First-principles data

According to HSE06, a Ta(Hf)-N(O) pair in monoclinic HfO2 (on the O site with 4 Hf neighbours at a mean 2.20 Å, net spin 1 μB at charge -1 and 2 μB at charge -2) (remark: the pair isn't bound at some charges; the host also self-traps holes; such energies were too low in their lab check) has a vertical emission energy if radiative (hole capture at charge -2) of 4.77 eV.
At the r2SCAN level, Ir on Ga's site in beta-Ga2O3 in C2/m (on the Ga site with 6 O neighbours at a mean 2.00 Å, net spin 1 μB at charge +1 and 0 μB at charge 0) (remark: the host also self-traps holes; such energies were too low in their lab check) shows a vertical emission energy if radiative (hole capture at charge 0) of 0.93 eV and a vertical photoionization energy (hole release from charge +1) of 2.38 eV.
At the DD-r2SCAN level, a V(O)-C(Si) pair in alpha-quartz SiO2 in P3_221 (net spin 0 μB at charge 0 and 1 μB at charge -1, in a metastable form at charge 0) (remark: it has rearranged away from the named sites; such values missed their lab check) shows a vertical emission energy if radiative (electron capture at charge 0) of 2.03 eV, a vertical photoionization energy (electron release from charge -1) of 5.49 eV, a vertical emission energy if radiative (hole capture at charge -1) of 5.09 eV and a vertical photoionization energy (hole release from charge 0) of 8.55 eV.
According to DD-r2SCAN, a C(La) center in A-La2O3 (net spin 1 μB at charge -2 and 2 μB at charge -3, in a metastable form at charge -3) (remark: it has rearranged away from the named sites; one charge is never the lowest (negative U); the same atoms are lower as another defect; the host also self-traps holes; such values missed their lab check) has a vertical emission energy if radiative (hole capture at charge -3) of 4.26 eV.
At the HSE06 level, an As(O) center in monoclinic ZrO2 (on the O site with 4 Zr neighbours at a mean 2.21 Å, net spin 1 μB at charge +4 and 0 μB at charge +3) (remark: it has rearranged away from the named sites; one charge is never the lowest (negative U); the host also self-traps holes; such energies were too low in their lab check) shows a vertical emission energy if radiative (hole capture at charge +3) of 0.81 eV and a vertical photoionization energy (hole release from charge +4) of 2.54 eV.
According to DD-r2SCAN, a H(i)-O(N) pair in beta-Si3N4 (on the N site with 3 Si neighbours at a mean 1.73 Å, net spin 0 μB at charge +2 and 1 μB at charge +1) (remark: one charge is never the lowest (negative U); the pair isn't bound at some charges; such values missed their lab check) has a vertical emission energy if radiative (electron capture at charge +2) of 0.71 eV, a vertical photoionization energy (electron release from charge +1) of 4.56 eV, a vertical emission energy if radiative (hole capture at charge +1) of 2.39 eV and a vertical photoionization energy (hole release from charge +2) of 6.24 eV.
According to r2SCAN, an Au(Si) center in 3C-SiC in F-43m (net spin 3 μB at charge 0 and 2 μB at charge -1) (remark: the spin is unsure; such energies were too low in their lab check) has a vertical emission energy if radiative (electron capture at charge 0) of 0.16 eV, a vertical photoionization energy (electron release from charge -1) of 0.62 eV, a vertical emission energy if radiative (hole capture at charge -1) of 1.11 eV and a vertical photoionization energy (hole release from charge 0) of 1.57 eV.
At the DD-r2SCAN level, La on Al's site next to a vacancy of O in alpha-Al2O3 in R-3c (net spin 0 μB at charge +2 and 1 μB at charge +1, in a metastable form at charge +2) (remark: such values missed their lab check) shows a vertical emission energy if radiative (electron capture at charge +2) of 3.76 eV, a vertical photoionization energy (electron release from charge +1) of 6.79 eV, a vertical emission energy if radiative (hole capture at charge +1) of 3.36 eV and a vertical photoionization energy (hole release from charge +2) of 6.39 eV.
At the HSE06 level, a S(O) center in ordered Hf0.5Zr0.5O2 in Pc (on the O site with 2 Hf + 1 Zr neighbours at a mean 2.11 Å, net spin 1 μB at charge +3 and 0 μB at charge +2, in a metastable form at charge +3) (remark: one charge is never the lowest (negative U); such energies were too low in their lab check) shows a vertical emission energy if radiative (electron capture at charge +3) of 3.82 eV.
At the HSE06 level, Co on Ti's site in rutile TiO2 in P42/mnm (net spin 4 μB at charge -1 and 3 μB at charge -2) (remark: the spin is unsure; depends on the cell's size; such energies were too low in their lab check) shows a vertical emission energy if radiative (electron capture at charge -1) of 1.30 eV and a vertical photoionization energy (electron release from charge -2) of 2.91 eV.
At the DD-r2SCAN level, a Zr(C) center in cubic C in Fd-3m (net spin 1 μB at charge +1 and 0 μB at charge 0) (remark: such values missed their lab check) shows a vertical emission energy if radiative (electron capture at charge +1) of 4.70 eV, a vertical photoionization energy (electron release from charge 0) of 5.23 eV, a vertical emission energy if radiative (hole capture at charge 0) of 0.36 eV and a vertical photoionization energy (hole release from charge +1) of 0.88 eV.
According to r2SCAN, a Cr(i)-Al(Si) pair in diamond cubic Si (net spin 4 μB at charge +1 and 5 μB at charge 0) (remark: such energies were too low in their lab check) has a vertical emission energy if radiative (electron capture at charge +1) of 0.59 eV, a vertical photoionization energy (electron release from charge 0) of 0.69 eV, a vertical emission energy if radiative (hole capture at charge 0) of 0.09 eV and a vertical photoionization energy (hole release from charge +1) of 0.19 eV.